r2SCAN+rVV10 run on single Li adatom on suspended single-layer 1H-MoS2 in which one vertical S pair is replaced by O, at the top of the penetration barrier finished: vertical distance from the sheet midplane = 0.00 Å, QB(Li) = 0.81 e, minimum Li–O distance = 2.04 Å, minimum Li–Mo distance = 2.09 Å, minimum Li–S distance = 2.35 Å, energy cost of deforming the sheet = 3.42 eV